With HSE06, we obtain for the H$_{i}$–C$_{O}$ complex in bixbyite indium oxide in Ia$\bar{3}$, #206 (charge 0, spin 1/2, about C1 symmetry, nucleus: H with 1 C at 1.10 Å, part of the defect, 1.1 Å from the atom with the most spin) (remark: this charge is never the stable one) a ¹H principal hyperfine coupling constant (smallest in magnitude) of -9.58 MHz, an intermediate-magnitude principal value of the ¹H hyperfine tensor of -35.4 MHz and a largest-magnitude eigenvalue of A(¹H) of -69.7 MHz.